Computed values

We ran rev-vdW-DF2 on the reaction Al(N(CH3)2)2Cl* → Al(N(CH3)2)2* + Cl* on Al/Ir-terminated IrAl(110) (remark: this method puts whole depositions too far uphill) and found that its reaction energy (each species adsorbed separately) is 0.23 eV. When SiCl₂I₂* dissociation to SiCl₂I* + I* on Si-terminated IrSi(011) (cell axes ordered b < a < c) is calculated with rev-vdW-DF2 (remark: not checked against measurements), the reaction energy (each species adsorbed separately) is -1.77 eV. When CH₃CH(ads) → CH₃C(ads) + H(ads) on Al-terminated RuAl(100) is calculated with r2SCAN+rVV10//rev-vdW-DF2 (remark: not checked against measurements), the reaction energy (each species adsorbed separately) is 0.84 eV. We ran r2SCAN+rVV10 on the reaction O-H* + TiCl4 → O-TiCl3* + HCl (first ligand exchange) on a-InGaZnO₄ with 6.9 OH/nm² (1.16 nm² cell) (remark: not checked against measurements; one patch of a glass that a learned potential made; other bonds change too) and found that its reaction energy (from the separated reactants to the separated products) is -1.41 eV, its reaction energy (from the separated reactants to the adsorbed products, before desorption) is -1.55 eV and its desorption energy of the gaseous product is 0.14 eV. We ran r2SCAN+rVV10//rev-vdW-DF2 on the C–O cleavage step CO(a) → C(a) + O(a) on the Rh(111) facet precovered by CO at a surface density of 9.9 per nm² (1.01 nm² cell) (remark: not checked against measurements; the slab's lower magnetic state isn't used) and found that its reaction energy (each species adsorbed separately) is 1.56 eV. When bond scission in cyclo[C(C(CH₂)₂)CH(O)CHC(CH₂)CHCH]* that forms cyclo[C(C(CH₂)₂)CH(O)CHC(CH)CHCH]* and an adatom of H on Ru(0001) is calculated with rev-vdW-DF2 (remark: not checked against measurements), the reaction energy (each species adsorbed separately) is 0.42 eV. When the reaction SiC* → C* + Si* on Al-terminated γ-TiAl(110) is calculated with r2SCAN+rVV10//rev-vdW-DF2 (remark: not checked against measurements; the slab's lower magnetic state isn't used), the reaction energy (each species adsorbed separately) is 0.52 eV. When the reaction [C4H9O3P]H* + Hf(NEtMe)4 → [C4H9O3P]Hf(NEtMe)3* + HNEtMe (Hf(NEtMe)4 = tetrakis(ethylmethylamido)hafnium) at a full inhibitor layer of butylphosphonic acid (bound by BuPO3H2 + OH* → PC4H10O3* + H2O; 3.3 per nm²), less one molecule per cell, on a-HfO₂ (6.7 OH/nm²) (1.19 nm² cell) is calculated with optB88-vdW//r2SCAN+rVV10 (remark: not checked against measurements; one patch of a glass that a learned potential made; other bonds change too; the separated products may be too high), the reaction energy (from the separated reactants to the separated products) is -1.42 eV.